DFT results

We ran r2SCAN meta-GGA on AgTiZr₂N (space group P4/mmm) and found that its ħω_p is 3.24 eV, its root-mean-square Fermi velocity is 3.87 ×10⁵ m/s, its resistivity–mean free path product (ρλ) is 19.4 ×10⁻¹⁶ Ω m², its smallest intraband plasma frequency is 2.68 eV, its ħω_p (max) is 3.48 eV and its ρλ along the most favorable axis is 17.8 ×10⁻¹⁶ Ω m². We ran r2SCAN meta-GGA on Fe₅MnGe₃ (space group P3̄1m) and found that its formation energy is 0.01 eV atom⁻¹. In the lab, SnO (P4/nmm) shows a bulk modulus of 35 GPa. When SnO (space group P2₁2₁2₁) is calculated with r2SCAN meta-GGA, the bulk elastic modulus is 25 GPa. We ran r2SCAN meta-GGA on AuRu₅Y₆ (space group Immm) and found that its unscreened plasma energy of the conduction electrons is 5.13 eV, its energy of the lowest plasmon mode is 11.49 eV, its negative of the ratio of the real to the imaginary part of the permittivity at 633 nm is 0.40, its percentage of solar radiation absorbed by an opaque slab is 40 %, its fraction of daylight transmitted by a 10-nm-thick film is 39 % and its spectral width of the indefinite-permittivity range is 0.00 eV. When Ruddlesden-Popper Al₂La₂SrO₇ is calculated with r2SCAN shifted to the HSE06 gap, the direct absorption onset at α = 1 μm⁻¹ is 5.51 eV, the calculated energy difference ΔE (absorption onset minus band gap) is 1.14 eV, the direct absorption onset at α = 10 μm⁻¹ is 6.31 eV, the absorption coefficient at 589 nm from direct transitions is 0.00 per μm and the ideal solar cell efficiency for a 0.5 μm thick absorber with direct absorption only is 0.0 %. When MnW₄Ta₅ (space group P4/mmm) is calculated with r2SCAN meta-GGA, the ħω_p is 6.56 eV, the root-mean-square Fermi velocity is 7.09 ×10⁵ m/s, the resistivity–mean free path product (ρλ) is 8.97 ×10⁻¹⁶ Ω m², the smallest intraband plasma frequency is 5.42 eV, the ħω_p (max) is 7.06 eV and the ρλ along the most favorable axis is 7.68 ×10⁻¹⁶ Ω m². We ran r2SCAN meta-GGA on Zn₃Cu₃Pd₂ (space group Pmmm) and found that its bulk resistivity times mean free path along the axis where the product is largest is 11.5 ×10⁻¹⁶ Ω m². When the 193Ir Mössbauer spectrum of Hf2RhIr (space group Pmmn) is calculated with r2SCAN meta-GGA, the Ir Mössbauer isomer shift with respect to iridium metal is 1.71 mm/s.